Simulation summary

Crystal	Case	Theory	Ir Hirshfeld charge (first reactant) [e]	Reacting Cl-H bond distance in reactant 2 [angstrom]	Mayer bond order (MBO) of the reactive Cl–H bond in the second reactant	q(Cl) (Hirshfeld, second reactant) [e]
oxidative addition of HCl to Ir(hfac)(CO)$_2$ in the gas phase, giving IrH(hfac)Cl(CO)$_2$	hfac: hexafluoroacetylacetonate	ωB97X-D3(BJ)	0.10	1.28	0.99	-0.13